{"formula": "Ir2Ga", "sg": "Pm", "xc": "r2SCAN, harmonic", "r2SCAN frequency of the lowest optical mode at Γ (negative values denote imaginary frequencies) [cm^-1]": 28, "largest vibrational wavenumber at the Brillouin-zone centre (r2SCAN, LO shift omitted) [cm^-1]": 270, "minimum r2SCAN phonon frequency at cell-doubling zone-boundary points (negative if imaginary) [cm^-1]": 17, "max. imag. phonon freq. (r2SCAN, listed as negative, 0 if none) [cm^-1]": 0, "ω_max (r2SCAN) [cm^-1]": 271, "average phonon frequency (r2SCAN) [cm^-1]": 147}
{"formula": "Ti₈O₁₅ (titanium oxide)", "sg": "C2/m", "xc": "r2SCAN meta-GGA", "crystal elongation from the Wulff construction": 1.18, "flatness of the Wulff construction": 1.03, "fractional area of the dominant set of symmetry-equivalent faces on the Wulff polyhedron [%]": 40, "⟨γ⟩_Wulff [J/m²]": 0.82, "formation energy at a particle size of 5 nm [eV atom⁻¹]": -3.213, "ECS sphericity": 0.88}
{"formula": "Ac₂Se₃ (actinium selenide)", "sg": "Pnma", "xc": "r2SCAN meta-GGA", "mass density [g/cm3]": 7.33, "energy above the convex hull of competing phases [meV/atom]": -107, "cohesive energy [eV atom⁻¹]": 5.31}
{"formula": "LiSc₂Zr₃Pt₄AuPb₂Sn₃", "sg": "I-4m2", "xc": "HSE06 with spin-orbit coupling", "offset of the lowest direct bandgap above the fundamental bandgap (HSE06 hybrid functional with spin–orbit interaction) [eV]": 0.00, "E_g(HSE06) − E_g(HSE06+SOC) [eV]": 0.14}